Q: What does r2SCAN+rVV10 give for an isolated Mo adatom at the B-type step (triangular microfacet) on Ag(111) (remark: the adatom is metastable, as it's lower once it enters or rearranges the surface)?
A: The distance to the nearest Ag atom at the step's foot is 2.84 Å, the Bader charge at the step's foot is 0.44 e and the magnitude of the Hirshfeld spin moment at the step's foot is 4.27 μB.